Computed values

Within r²SCAN-D4//ωB97X-D3(BJ), gaseous MnCp(CO)(SMe2) (name: carbonyl(cyclopentadienyl)(dimethyl sulfide)manganese) is found to have an electronic spin-state splitting E_quintet − E_triplet of 0.70 eV.
gaseous MnCp(CO)(PH3) (name: carbonyl(cyclopentadienyl)(phosphine)manganese) was studied in PBE0-D3(BJ)//ωB97X-D3(BJ) (remark: a ground state's spin is unsure), where its electronic spin-state splitting E_quintet − E_triplet equals 0.35 eV.